Relaxed structures from a DFT study of CO2 adsorbed on GaN(0001), with NH2 on three in four of the top Ga atoms and NH3 on the rest

They can include metastable forms and reference structures, such as a clean host or a free molecule. Learned potentials proposed many of the starting structures, and made any amorphous part.

A slab (CGa48H36N60O2), relaxed in r2SCAN+rVV10 with the first 57 atoms held:
147
Lattice="11.0056 0 0 -5.5028 9.5311 0 0 0 29" pbc="T T F"
H 1.828 0.011 5
H -0.904 1.588 5
H 1.828 3.165 5
H 7.331 3.188 5
H 4.598 4.766 5
H 7.33 6.342 5
H 1.827 6.365 5
H -0.904 7.942 5
H 1.828 9.52 5
N 7.339 0.003 6.02
N 4.586 1.588 5.954
N 10.085 1.588 6.02
N 1.836 3.18 6.02
N 7.339 3.174 6.02
N -0.917 4.766 5.954
N 4.582 4.766 6.02
N -3.667 6.357 6.02
N 1.836 6.351 6.02
N -0.921 7.942 6.02
N 4.586 7.943 5.954
N -3.667 9.528 6.02
Ga 3.708 0.068 6.603
Ga 0.917 1.588 6.64
Ga 6.341 1.589 6.604
Ga 3.708 3.109 6.603
Ga -1.795 3.245 6.604
Ga 0.839 4.766 6.603
Ga 6.42 4.766 6.64
Ga -1.795 6.286 6.603
Ga 3.708 6.422 6.603
Ga 0.917 7.943 6.64
Ga 6.342 7.943 6.603
Ga 3.708 9.463 6.604
N 3.668 0 8.56
N 9.171 0 8.56
N 0.917 1.589 8.56
N 6.42 1.589 8.56
N -1.834 3.177 8.56
N 3.668 3.177 8.56
N 0.917 4.766 8.56
N 6.42 4.766 8.56
N -1.834 6.354 8.56
N 3.668 6.354 8.56
N -4.586 7.943 8.56
N 0.917 7.943 8.56
Ga 1.834 0 9.198
Ga 7.337 0 9.198
Ga -0.917 1.589 9.198
Ga 4.586 1.589 9.198
Ga 1.834 3.177 9.198
Ga 7.337 3.177 9.198
Ga -0.917 4.766 9.198
Ga 4.586 4.766 9.198
Ga -3.668 6.354 9.198
Ga 1.834 6.354 9.198
Ga -0.917 7.943 9.198
Ga 4.586 7.943 9.198
N 1.835 0.004 11.144
N -0.912 1.586 11.138
N 4.586 1.587 11.146
N 1.829 3.172 11.136
N 7.337 3.183 11.137
N -0.919 4.766 11.146
N 4.592 4.766 11.136
N 1.832 6.36 11.136
N 7.334 6.354 11.144
N -0.915 7.94 11.144
N 4.587 7.944 11.146
N 1.829 9.528 11.138
Ga 9.165 0.005 11.782
Ga 0.916 1.588 11.804
Ga 6.427 1.593 11.78
Ga 3.664 3.183 11.775
Ga 9.171 3.169 11.783
Ga 0.923 4.767 11.778
Ga 6.421 4.766 11.803
Ga 3.666 6.349 11.777
Ga -1.84 6.356 11.792
Ga -4.581 7.947 11.791
Ga 0.916 7.944 11.803
Ga -1.834 9.525 11.79
N 9.156 0.006 13.723
N 0.917 1.586 13.744
N 6.431 1.601 13.722
N 3.661 3.187 13.712
N 9.175 3.162 13.724
N 0.927 4.768 13.716
N 6.422 4.768 13.742
N 3.665 6.346 13.715
N -1.845 6.35 13.746
N 0.915 7.944 13.742
N -4.584 7.955 13.745
N -1.826 9.524 13.743
Ga 4.588 1.603 14.278
Ga -0.909 4.754 14.288
Ga 4.571 7.942 14.285
Ga 1.845 0.014 14.407
Ga 7.322 0.004 14.393
Ga 10.093 1.576 14.401
Ga 1.831 3.18 14.393
Ga 7.346 3.189 14.399
Ga 4.585 4.763 14.391
Ga 1.837 6.356 14.393
Ga 7.32 6.356 14.405
Ga -0.91 7.928 14.406
N 7.197 0.068 16.314
N 1.994 0.163 16.307
N 10.111 1.407 16.314
N 4.65 1.699 16.267
N 1.735 3.194 16.305
N 7.482 3.287 16.311
N -0.851 4.658 16.278
N 4.625 4.664 16.305
N 1.9 6.438 16.307
N 7.117 6.404 16.308
N -0.85 7.726 16.306
N 4.472 7.935 16.277
H 4.698 2.705 16.527
H -0.006 4.112 16.539
H 3.58 7.475 16.542
H 5.494 1.185 16.565
H 1.85 2.217 16.585
H -1.72 4.192 16.59
H 5.414 5.251 16.585
H 0.993 6.823 16.583
H 5.26 7.395 16.642
H 4.504 8.92 16.591
H 8.076 0.426 16.68
H 3.801 1.282 16.655
H -0.055 1.85 16.678
H 9.364 1.958 16.727
H 7.419 2.356 16.714
H 2.554 3.647 16.701
H 6.663 3.76 16.682
H 3.824 5.145 16.704
H 1.885 5.503 16.705
H -0.776 5.607 16.653
H -3.647 7.302 16.708
H -1.742 7.459 16.703
H 1.673 8.64 16.655
H -2.833 9.053 16.704
H 1.133 0.081 16.836
H 7.61 5.683 16.824
H -0.492 8.507 16.845
O 5.422 0.104 19.064
C 6.444 0.651 19.149
O 7.456 1.205 19.268

A slab (CGa48H36N60O2), relaxed in r2SCAN+rVV10 with the first 57 atoms held:
147
Lattice="11.0056 0 0 -5.5028 9.5311 0 0 0 29" pbc="T T F"
H 1.828 0.011 5
H -0.904 1.588 5
H 1.828 3.165 5
H 7.331 3.188 5
H 4.598 4.766 5
H 7.33 6.342 5
H 1.827 6.365 5
H -0.904 7.942 5
H 1.828 9.52 5
N 7.339 0.003 6.02
N 4.586 1.588 5.954
N 10.085 1.588 6.02
N 1.836 3.18 6.02
N 7.339 3.174 6.02
N -0.917 4.766 5.954
N 4.582 4.766 6.02
N -3.667 6.357 6.02
N 1.836 6.351 6.02
N -0.921 7.942 6.02
N 4.586 7.943 5.954
N -3.667 9.528 6.02
Ga 3.708 0.068 6.603
Ga 0.917 1.588 6.64
Ga 6.341 1.589 6.604
Ga 3.708 3.109 6.603
Ga -1.795 3.245 6.604
Ga 0.839 4.766 6.603
Ga 6.42 4.766 6.64
Ga -1.795 6.286 6.603
Ga 3.708 6.422 6.603
Ga 0.917 7.943 6.64
Ga 6.342 7.943 6.603
Ga 3.708 9.463 6.604
N 3.668 0 8.56
N 9.171 0 8.56
N 0.917 1.589 8.56
N 6.42 1.589 8.56
N -1.834 3.177 8.56
N 3.668 3.177 8.56
N 0.917 4.766 8.56
N 6.42 4.766 8.56
N -1.834 6.354 8.56
N 3.668 6.354 8.56
N -4.586 7.943 8.56
N 0.917 7.943 8.56
Ga 1.834 0 9.198
Ga 7.337 0 9.198
Ga -0.917 1.589 9.198
Ga 4.586 1.589 9.198
Ga 1.834 3.177 9.198
Ga 7.337 3.177 9.198
Ga -0.917 4.766 9.198
Ga 4.586 4.766 9.198
Ga -3.668 6.354 9.198
Ga 1.834 6.354 9.198
Ga -0.917 7.943 9.198
Ga 4.586 7.943 9.198
N 1.836 0.003 11.144
N -0.912 1.586 11.137
N 4.586 1.587 11.146
N 1.831 3.172 11.136
N 7.337 3.183 11.137
N -0.919 4.767 11.146
N 4.592 4.765 11.136
N 1.832 6.36 11.136
N 7.334 6.354 11.144
N -0.915 7.94 11.144
N 4.587 7.944 11.146
N 1.829 9.528 11.138
Ga 9.164 0.004 11.781
Ga 0.917 1.587 11.803
Ga 6.427 1.593 11.783
Ga 3.665 3.182 11.777
Ga 9.171 3.169 11.781
Ga 0.924 4.767 11.777
Ga 6.421 4.766 11.804
Ga 3.666 6.349 11.777
Ga -1.84 6.357 11.791
Ga -4.582 7.946 11.791
Ga 0.917 7.944 11.804
Ga -1.833 9.526 11.791
N 9.156 0.005 13.723
N 0.917 1.586 13.742
N 6.432 1.599 13.724
N 3.663 3.185 13.716
N 9.175 3.162 13.721
N 0.927 4.767 13.715
N 6.422 4.767 13.743
N 3.665 6.345 13.715
N -1.845 6.352 13.744
N 0.916 7.944 13.744
N -4.584 7.953 13.743
N -1.825 9.524 13.745
Ga 4.592 1.602 14.288
Ga -0.91 4.755 14.282
Ga 4.572 7.941 14.285
Ga 1.844 0.012 14.403
Ga 7.324 0.002 14.399
Ga 10.092 1.575 14.395
Ga 1.831 3.18 14.39
Ga 7.346 3.188 14.399
Ga 4.586 4.763 14.393
Ga 1.838 6.355 14.395
Ga 7.32 6.356 14.405
Ga -0.91 7.928 14.406
N 7.189 0.074 16.313
N 1.991 0.165 16.301
N 10.117 1.428 16.312
N 4.657 1.695 16.28
N 1.756 3.178 16.308
N 7.485 3.279 16.312
N -0.857 4.673 16.27
N 4.617 4.671 16.306
N 1.904 6.426 16.308
N 7.12 6.409 16.307
N -0.845 7.733 16.308
N 4.469 7.94 16.277
H 4.702 2.699 16.542
H -0.018 4.134 16.544
H 3.576 7.479 16.541
H 5.501 1.183 16.586
H -0.04 1.882 16.641
H 1.893 2.193 16.558
H -1.721 4.205 16.59
H 5.413 5.248 16.589
H -0.782 5.622 16.645
H 1.005 6.822 16.593
H 5.256 7.401 16.647
H 4.498 8.923 16.593
H 8.049 0.454 16.701
H 3.805 1.281 16.663
H 9.375 2.001 16.707
H 7.384 2.348 16.708
H 2.589 3.628 16.681
H 6.682 3.778 16.683
H 3.822 5.169 16.697
H 1.88 5.49 16.701
H -3.655 7.314 16.697
H -1.739 7.489 16.714
H 1.662 8.659 16.682
H -2.836 9.063 16.71
H 1.135 0.107 16.842
H 7.622 5.702 16.831
H -0.468 8.519 16.825
O 0.067 3.662 19.147
O 1.56 1.885 19.218
C 0.818 2.776 19.166

A slab (CGa48H36N60O2), relaxed in r2SCAN+rVV10 with the first 57 atoms held:
147
Lattice="11.0056 0 0 -5.5028 9.5311 0 0 0 29" pbc="T T F"
H 1.828 0.011 5
H -0.904 1.588 5
H 1.828 3.165 5
H 7.331 3.188 5
H 4.598 4.766 5
H 7.33 6.342 5
H 1.827 6.365 5
H -0.904 7.942 5
H 1.828 9.52 5
N 7.339 0.003 6.02
N 4.586 1.588 5.954
N 10.085 1.588 6.02
N 1.836 3.18 6.02
N 7.339 3.174 6.02
N -0.917 4.766 5.954
N 4.582 4.766 6.02
N -3.667 6.357 6.02
N 1.836 6.351 6.02
N -0.921 7.942 6.02
N 4.586 7.943 5.954
N -3.667 9.528 6.02
Ga 3.708 0.068 6.603
Ga 0.917 1.588 6.64
Ga 6.341 1.589 6.604
Ga 3.708 3.109 6.603
Ga -1.795 3.245 6.604
Ga 0.839 4.766 6.603
Ga 6.42 4.766 6.64
Ga -1.795 6.286 6.603
Ga 3.708 6.422 6.603
Ga 0.917 7.943 6.64
Ga 6.342 7.943 6.603
Ga 3.708 9.463 6.604
N 3.668 0 8.56
N 9.171 0 8.56
N 0.917 1.589 8.56
N 6.42 1.589 8.56
N -1.834 3.177 8.56
N 3.668 3.177 8.56
N 0.917 4.766 8.56
N 6.42 4.766 8.56
N -1.834 6.354 8.56
N 3.668 6.354 8.56
N -4.586 7.943 8.56
N 0.917 7.943 8.56
Ga 1.834 0 9.198
Ga 7.337 0 9.198
Ga -0.917 1.589 9.198
Ga 4.586 1.589 9.198
Ga 1.834 3.177 9.198
Ga 7.337 3.177 9.198
Ga -0.917 4.766 9.198
Ga 4.586 4.766 9.198
Ga -3.668 6.354 9.198
Ga 1.834 6.354 9.198
Ga -0.917 7.943 9.198
Ga 4.586 7.943 9.198
N 1.836 0.004 11.144
N -0.912 1.586 11.137
N 4.586 1.587 11.146
N 1.831 3.172 11.136
N 7.337 3.183 11.138
N -0.919 4.766 11.146
N 4.592 4.765 11.136
N 1.831 6.36 11.136
N 7.334 6.354 11.144
N -0.916 7.94 11.144
N 4.588 7.944 11.146
N 1.829 9.529 11.137
Ga 9.164 0.005 11.78
Ga 0.917 1.588 11.804
Ga 6.427 1.593 11.782
Ga 3.665 3.182 11.778
Ga 9.171 3.169 11.782
Ga 0.923 4.766 11.777
Ga 6.421 4.766 11.805
Ga 3.667 6.348 11.776
Ga -1.84 6.356 11.792
Ga -4.58 7.947 11.791
Ga 0.916 7.944 11.802
Ga -1.833 9.527 11.791
N 9.157 0.005 13.721
N 0.917 1.587 13.743
N 6.432 1.6 13.723
N 3.663 3.186 13.715
N 9.175 3.162 13.723
N 0.927 4.767 13.715
N 6.421 4.767 13.744
N 3.665 6.345 13.714
N -1.845 6.35 13.745
N 0.915 7.945 13.741
N -4.582 7.954 13.744
N -1.825 9.525 13.744
Ga 4.592 1.603 14.286
Ga -0.909 4.754 14.287
Ga 4.573 7.942 14.281
Ga 1.845 0.015 14.405
Ga 7.324 0.003 14.397
Ga 10.093 1.575 14.399
Ga 1.832 3.18 14.393
Ga 7.346 3.188 14.399
Ga 4.585 4.763 14.396
Ga 1.838 6.357 14.387
Ga 7.32 6.356 14.406
Ga -0.91 7.929 14.405
N 7.182 0.067 16.312
N 1.989 0.162 16.307
N 10.1 1.409 16.313
N 4.644 1.695 16.278
N 1.738 3.199 16.307
N 7.478 3.271 16.313
N -0.861 4.651 16.279
N 4.612 4.669 16.308
N 1.876 6.417 16.304
N 7.119 6.401 16.307
N -0.853 7.723 16.304
N 4.468 7.939 16.269
H 4.69 2.7 16.54
H -0.015 4.109 16.542
H 3.58 7.478 16.534
H 5.483 1.18 16.592
H 1.837 2.22 16.588
H -1.728 4.178 16.585
H 5.406 5.246 16.598
H 0.961 6.8 16.559
H 4.492 8.923 16.584
H 8.05 0.42 16.707
H 3.786 1.282 16.651
H -0.069 1.851 16.684
H 9.348 1.97 16.704
H 7.372 2.337 16.7
H 2.571 3.634 16.695
H 6.672 3.768 16.682
H 3.816 5.157 16.708
H 1.84 5.467 16.665
H -0.791 5.598 16.661
H -3.655 7.299 16.712
H 5.25 7.401 16.651
H -1.742 7.452 16.704
H 1.625 8.647 16.666
H -2.842 9.043 16.698
H 1.125 0.076 16.831
H 7.609 5.683 16.83
H -0.484 8.496 16.846
O 3.414 6.911 19.128
C 2.268 7.096 19.163
O 1.125 7.289 19.234

A slab (CGa48H36N60O2), relaxed in r2SCAN+rVV10 with the first 57 atoms held:
147
Lattice="11.0056 0 0 -5.5028 9.5311 0 0 0 29" pbc="T T F"
H 1.828 0.011 5
H -0.904 1.588 5
H 1.828 3.165 5
H 7.331 3.188 5
H 4.598 4.766 5
H 7.33 6.342 5
H 1.827 6.365 5
H -0.904 7.942 5
H 1.828 9.52 5
N 7.339 0.003 6.02
N 4.586 1.588 5.954
N 10.085 1.588 6.02
N 1.836 3.18 6.02
N 7.339 3.174 6.02
N -0.917 4.766 5.954
N 4.582 4.766 6.02
N -3.667 6.357 6.02
N 1.836 6.351 6.02
N -0.921 7.942 6.02
N 4.586 7.943 5.954
N -3.667 9.528 6.02
Ga 3.708 0.068 6.603
Ga 0.917 1.588 6.64
Ga 6.341 1.589 6.604
Ga 3.708 3.109 6.603
Ga -1.795 3.245 6.604
Ga 0.839 4.766 6.603
Ga 6.42 4.766 6.64
Ga -1.795 6.286 6.603
Ga 3.708 6.422 6.603
Ga 0.917 7.943 6.64
Ga 6.342 7.943 6.603
Ga 3.708 9.463 6.604
N 3.668 0 8.56
N 9.171 0 8.56
N 0.917 1.589 8.56
N 6.42 1.589 8.56
N -1.834 3.177 8.56
N 3.668 3.177 8.56
N 0.917 4.766 8.56
N 6.42 4.766 8.56
N -1.834 6.354 8.56
N 3.668 6.354 8.56
N -4.586 7.943 8.56
N 0.917 7.943 8.56
Ga 1.834 0 9.198
Ga 7.337 0 9.198
Ga -0.917 1.589 9.198
Ga 4.586 1.589 9.198
Ga 1.834 3.177 9.198
Ga 7.337 3.177 9.198
Ga -0.917 4.766 9.198
Ga 4.586 4.766 9.198
Ga -3.668 6.354 9.198
Ga 1.834 6.354 9.198
Ga -0.917 7.943 9.198
Ga 4.586 7.943 9.198
N 1.836 0.003 11.145
N -0.912 1.586 11.137
N 4.586 1.586 11.146
N 1.83 3.172 11.136
N 7.337 3.183 11.137
N -0.92 4.767 11.146
N 4.593 4.765 11.136
N 1.832 6.36 11.136
N 7.334 6.354 11.145
N -0.915 7.94 11.145
N 4.588 7.945 11.146
N 1.829 9.528 11.137
Ga 9.164 0.005 11.781
Ga 0.917 1.587 11.804
Ga 6.427 1.593 11.781
Ga 3.665 3.182 11.776
Ga 9.171 3.169 11.782
Ga 0.922 4.766 11.776
Ga 6.421 4.766 11.804
Ga 3.667 6.349 11.774
Ga -1.839 6.356 11.793
Ga -4.581 7.947 11.793
Ga 0.916 7.944 11.802
Ga -1.833 9.526 11.793
N 9.156 0.005 13.722
N 0.918 1.586 13.743
N 6.431 1.6 13.721
N 3.662 3.186 13.713
N 9.175 3.161 13.723
N 0.926 4.766 13.713
N 6.422 4.768 13.743
N 3.667 6.345 13.712
N -1.844 6.351 13.749
N 0.916 7.944 13.741
N -4.584 7.954 13.747
N -1.824 9.524 13.748
Ga 4.592 1.604 14.286
Ga -0.908 4.753 14.288
Ga 4.57 7.942 14.285
Ga 1.845 0.015 14.406
Ga 7.324 0.003 14.398
Ga 10.093 1.575 14.399
Ga 1.832 3.179 14.393
Ga 7.345 3.187 14.398
Ga 4.585 4.763 14.392
Ga 1.841 6.354 14.383
Ga 7.319 6.356 14.407
Ga -0.907 7.928 14.405
N 7.169 0.084 16.306
N 1.983 0.165 16.309
N 10.107 1.409 16.312
N 4.641 1.704 16.277
N 1.728 3.196 16.304
N 7.473 3.276 16.311
N -0.87 4.641 16.276
N 4.607 4.673 16.305
N 1.877 6.423 16.299
N 7.118 6.402 16.31
N -0.846 7.744 16.317
N 4.454 7.942 16.277
H 4.682 2.71 16.537
H -0.025 4.099 16.544
H 0.964 6.827 16.526
H 3.56 7.486 16.541
H 5.484 1.194 16.591
H 1.84 2.22 16.589
H -1.738 4.164 16.577
H 5.397 5.256 16.592
H 4.484 8.928 16.587
H 8.027 0.445 16.715
H 3.783 1.29 16.65
H -0.072 1.871 16.68
H 9.344 1.951 16.709
H 7.364 2.345 16.703
H 2.543 3.65 16.706
H 6.669 3.779 16.677
H 3.803 5.162 16.69
H 1.816 5.481 16.677
H -0.803 5.575 16.683
H -3.665 7.305 16.711
H 5.236 7.402 16.654
H -1.746 7.47 16.695
H 1.604 8.677 16.691
H -2.863 9.041 16.714
H 1.112 0.099 16.825
H 7.615 5.69 16.833
H -0.531 8.567 16.82
O 0.273 5.849 19.067
C 0.667 6.941 19.123
O 1.052 8.033 19.203

A slab (CGa48H36N60O2), relaxed in r2SCAN+rVV10 with the first 57 atoms held:
147
Lattice="11.0056 0 0 -5.5028 9.5311 0 0 0 29" pbc="T T F"
H 1.828 0.011 5
H -0.904 1.588 5
H 1.828 3.165 5
H 7.331 3.188 5
H 4.598 4.766 5
H 7.33 6.342 5
H 1.827 6.365 5
H -0.904 7.942 5
H 1.828 9.52 5
N 7.339 0.003 6.02
N 4.586 1.588 5.954
N 10.085 1.588 6.02
N 1.836 3.18 6.02
N 7.339 3.174 6.02
N -0.917 4.766 5.954
N 4.582 4.766 6.02
N -3.667 6.357 6.02
N 1.836 6.351 6.02
N -0.921 7.942 6.02
N 4.586 7.943 5.954
N -3.667 9.528 6.02
Ga 3.708 0.068 6.603
Ga 0.917 1.588 6.64
Ga 6.341 1.589 6.604
Ga 3.708 3.109 6.603
Ga -1.795 3.245 6.604
Ga 0.839 4.766 6.603
Ga 6.42 4.766 6.64
Ga -1.795 6.286 6.603
Ga 3.708 6.422 6.603
Ga 0.917 7.943 6.64
Ga 6.342 7.943 6.603
Ga 3.708 9.463 6.604
N 3.668 0 8.56
N 9.171 0 8.56
N 0.917 1.589 8.56
N 6.42 1.589 8.56
N -1.834 3.177 8.56
N 3.668 3.177 8.56
N 0.917 4.766 8.56
N 6.42 4.766 8.56
N -1.834 6.354 8.56
N 3.668 6.354 8.56
N -4.586 7.943 8.56
N 0.917 7.943 8.56
Ga 1.834 0 9.198
Ga 7.337 0 9.198
Ga -0.917 1.589 9.198
Ga 4.586 1.589 9.198
Ga 1.834 3.177 9.198
Ga 7.337 3.177 9.198
Ga -0.917 4.766 9.198
Ga 4.586 4.766 9.198
Ga -3.668 6.354 9.198
Ga 1.834 6.354 9.198
Ga -0.917 7.943 9.198
Ga 4.586 7.943 9.198
N 1.84 0.007 11.143
N -0.91 1.585 11.136
N 4.585 1.588 11.148
N 1.829 3.177 11.137
N 7.336 3.177 11.137
N -0.918 4.762 11.148
N 4.588 4.764 11.134
N 7.336 6.35 11.14
N 1.831 6.363 11.138
N -0.913 7.942 11.149
N 4.59 7.941 11.142
N 1.832 9.528 11.142
Ga 3.67 0 11.791
Ga 9.172 0.002 11.781
Ga 0.918 1.591 11.804
Ga 6.424 1.591 11.789
Ga 3.661 3.183 11.782
Ga 9.169 3.163 11.786
Ga 0.924 4.771 11.784
Ga 6.418 4.76 11.795
Ga 3.667 6.349 11.778
Ga -1.839 6.351 11.781
Ga -4.577 7.947 11.782
Ga 0.921 7.945 11.805
N 0.925 1.591 13.738
N 6.426 1.593 13.73
N 3.655 3.185 13.719
N 9.172 3.152 13.726
N 0.924 4.78 13.726
N 6.415 4.759 13.727
N 3.659 6.349 13.714
N -1.839 6.354 13.74
N -4.568 7.952 13.724
N 3.672 9.526 13.717
N 0.917 7.951 13.76
N -1.821 9.526 13.758
Ga 4.597 1.61 14.311
Ga -0.917 4.747 14.285
Ga -0.911 7.936 14.334
Ga 4.591 7.934 14.28
Ga 1.839 0.013 14.412
Ga 7.356 0.019 14.407
Ga -0.903 1.565 14.411
Ga 1.824 3.183 14.398
Ga 7.34 3.186 14.412
Ga 4.584 4.766 14.389
Ga 7.313 6.344 14.382
Ga 1.836 6.361 14.415
N 1.969 0.185 16.304
N 7.459 0.192 16.28
N 10.184 1.334 16.3
N 4.456 1.762 16.281
N 1.645 3.258 16.305
N 7.439 3.279 16.316
N -0.92 4.621 16.265
N 4.551 4.679 16.299
N 7.151 6.349 16.288
N 1.953 6.449 16.321
O -1.113 7.636 16.255
N 4.658 7.873 16.268
H 3.538 1.349 16.527
H 4.476 2.778 16.512
H -1.789 4.127 16.549
H -0.057 4.099 16.528
H 5.51 7.339 16.527
H 7.527 2.308 16.631
H 3.748 5.219 16.621
H 7.439 5.434 16.634
H -3.161 7.006 16.62
H 3.818 7.387 16.611
H 4.719 8.848 16.6
H 1.043 0.316 16.704
H 9.252 1.388 16.698
H 1.75 2.307 16.656
H 6.548 3.587 16.695
H 2.423 3.76 16.723
H 5.348 5.203 16.656
H -0.89 5.556 16.662
H 1.446 7.259 16.664
H 2.67 9.145 16.701
H 5.146 1.255 16.829
H -0.26 2.046 16.755
H 1.555 5.644 16.792
H -3.117 8.921 16.769
H 1.105 9.481 16.784
C -0.905 8.029 17.484
O -0.314 9.043 17.847
H -2.113 6.502 18.198
N -1.384 7.155 18.434
H -1.376 7.5 19.379
